compound  space group  system  method  E<sub>sol</sub>(Ni_Cu) [eV]  E<sub>sol</sub>(Ni_Cu) at the solubility limit [eV]  misfit volume of substitutional nickel on the copper sublattice [Å3]
CuSi  Immm  dilute-limit Ni incorporation  PBEsol  -1.11  0.24  -2.8